Simulation summary

| Crystal | Space group | Case | experiment | Functional | Remark | Result |
|---|---|---|---|---|---|---|
| D022 NbPd3 | I4/mmm | Hf substituting for Pd (site 1 of 2), 1 in 27 | - | r2SCAN+SOC | - | substitution energy 0.44 eV |
| Cs$_{2}$Li$_{2}$TiO$_{4}$ | P-1, #2 | $\mathrm{As_{O}}$ (site 2 of 4), 1 out of 16 | - | r2SCAN+rVV10 | - | net magnetic moment of the simulation cell (spin only) 1 Bohr magnetons; maximum local spin moment 0.446 Bohr magnetons |
| AgSnCl3 | R-3 | (0001) surface, 12.0 Å film | - | PBEsol | - | calculated E$_{gap}$ 2.58 eV |
| Ag$_{2}$WSe$_{4}$ | I-42m, #121 | sheet, 1L nanosheet | - | r2SCAN | - | calculated minimum vertical band gap 1.488 eV |
| Nb$_{2}$IrSi$_{2}$ (100) | P4/mbm, #127 | 12.2 Å thin film | - | r2SCAN | - | DOS near E$_{F}$ (about ±0.2 eV) 0.570 states/eV per atom |
| NpCo2Si2 | I4/mmm | Al substituting for Si, 1 in 10 | - | MACE-MPA-0 (machine-learned potential) | not the ground state | substitution energy 0.95 eV |
| La$_{2}$LuScO$_{6}$ | P-6m2, #187 | $\mathrm{S_{O}}$ (next to 3 Lu), 1 out of 24 | - | HSE06 | - | substitution energy 3.28 eV |
| α-quartz SiO$_{2}$ (0001) | P3$_{2}$21, #154 | 5.5 Å thin film | SiO2 (amorphous): electron affinity = 0.9 eV (298 K) | PBEsol+D3(BJ) | - | E$_{vac}$ − E$_{CBM}$ 4.63 eV |
| BaRh$_{2}$In | - | (10-10) film, approximately 12 Å thick, indexed in the ordered unit cell, with Cu on the outermost Rh sites | - | PBEsol | - | average nearest-neighbor distance 2.695 Å; vertical height h between the lowest and highest atoms 10.07 Å; nearest-neighbour separation between a substitutional atom and the host film 2.490 Å |
| MgPtPdAl (110) | F-43m, #216 | 17.4 Å thin film | - | r2SCAN | - | DOS near E$_{F}$ (about ±0.2 eV) 0.378 states/eV per atom |
| Rh$_{4}$NiSi$_{2}$ | R-3m, #166 | $\mathrm{V_{Rh}}^{×}$ (5-fold site), 28 atoms/cell | - | HSE12s | doubtful: the cells may be in different spin or electronic states, so their differences needn't come from the stated change | DOS near E$_{F}$ (about ±0.4 eV) 0.444 states/eV per atom |
| MgLaGa$_{2}$Al | I-4m2, #119 | - | - | LDA | doubtful: it includes the strain energy of another functional's geometry | formation enthalpy -0.50 eV atom⁻¹ |
| L12 Fe$_{3}$Ga | - | $\mathrm{Pt_{Fe}}$, 4.17% Pt substitution | - | r2SCAN | - | cell length a 3.660 Å; average distance from the dopant site to its 12 nearest neighbors 2.631 Å; lattice volume change on a per-atom basis 1.536 % |
| Sr$_{2}$Ir$_{4}$ZnSn$_{3}$ | P-4m2, #115 | $\mathrm{V_{Ir}}^{×}$ (site 2 of 3), pure-element reservoirs, 30-atom supercell | - | r2SCAN+D3(BJ)-ATM | - | formation energy 0.81 eV |
| Sr$_{2}$MnFeO$_{6}$ | P4/mmm, #123 | - | - | HSE12s | - | maximum local spin moment 3.843 Bohr magnetons |
| CsLiPbSe2 | C2/m | (100) surface, 7.6 Å film | - | r2SCAN+rVV10 | - | surface formation energy 0.13 J m⁻² |
| ScS | P6$_{3}$/mmc, #194 | - | - | PBEsol | - | DOS near E$_{F}$ (about ±0.4 eV) 0.391 states/eV per atom |
| SrCa$_{5}$Se$_{6}$ | C2/m, #12 | - | - | PBEsol | - | orientationally averaged effective hole mass (harmonic average) 0.380 m₀; Voigt–Reuss–Hill shear modulus 33.49 GPa; modulus of elasticity (Hill average) 82.35 GPa; ν$_{H}$ 0.230; longitudinal wave speed c$_{L}$ in a polycrystal 4.852 km s⁻¹ |
| In$_{4}$GaP$_{4}$As | I-4m2, #119 | $\mathrm{S_{P}}$ (next to 4 In), 1 out of 12 | - | HSE06 | - | calculated widest band gap in the vicinity of the Fermi level 1.031 eV; calculated energy gap between occupied and unoccupied states 0.000 eV |
| Y$_{5}$PtAu$_{4}$ (101) | P4/mmm, #123 | 10.4 Å thin film | - | r2SCAN | - | average nearest-neighbor distance 2.929 Å; separation of the film's two opposite outermost atomic planes 9.668 Å; shortest interatomic contact 2.761 Å |
| Bi$_{3}$AsS$_{3}$ | P2$_{1}$/m, #11 | $\mathrm{Ge_{As}}$, 1 out of 4 | - | TPSS | doubtful: it includes the strain energy of another functional's geometry | substitution energy 1.15 eV |
| VMoRu (001) | P4/nmm, #129 | 9.2 Å thin film | - | SOGGA | doubtful: it includes the strain energy of another functional's geometry | surface formation energy 2.43 J m⁻² |
| zircon-type LuVO4 | I41/amd | W substituting for Lu, 25% W | - | AK13 | - | net magnetic moment of the simulation cell (spin only) 2.999 Bohr magnetons; maximum local spin moment 1.856 Bohr magnetons |
| Nb$_{3}$In | P4/mmm, #123 | $\mathrm{Sn_{In}}$, 1 out of 8 | - | r2SCAN | - | DOS near E$_{F}$ (about ±0.4 eV) 0.624 states/eV per atom |
| Mg$_{2}$CrFeAl$_{2}$O$_{8}$ | Imm2, #44 | - | - | PBEsol | not the ground state | calculated E$_{gap}$ 0.00 eV |
| CdZn$_{3}$S$_{2}$Te$_{2}$ (11-20) | P3m1, #156 | 4.1 Å thin film | - | HSE06 | - | average nearest-neighbor distance 2.406 Å; separation of the film's two opposite outermost atomic planes 2.779 Å; shortest interatomic contact 2.260 Å |
| ScPtNiGa | P6$_{3}$mc, #186 | - | - | PBEsol | - | volume per atom 15.4 Å3/atom |
| CsRbAg2Br6 | I-4m2 | - | - | PBEsol+D3(BJ) | doubtful: it includes the strain energy of another functional's geometry | E$_{mix}$ (ref. RbAgBr$_{3}$ and CsAgBr$_{3}$, both I4/m) -3.195 meV/atom |
| In$_{7}$NP$_{6}$ | Imm2, #44 | $\mathrm{V_{P}}^{×}$ (site 3 of 3), pure-element reservoirs, 28-atom supercell | - | SCAN+rVV10 | doubtful: it includes the strain energy of another functional's geometry | formation energy 2.37 eV |
| FeSb$_{4}$ | C222$_{1}$, #20 | $\mathrm{N_{i}}^{×}$, 30-site supercell, μ_Fe at the Fe-rich limit | - | r2SCAN | - | formation energy 1.88 eV |
| CsPbInBr$_{6}$ | P312, #149 | - | - | PBEsol | - | formation enthalpy -1.23 eV atom⁻¹ |
| Nb$_{6}$Zn$_{2}$MgIn$_{3}$ | I4mm, #107 | - | - | PBEsol | - | formation enthalpy 0.00 eV atom⁻¹ |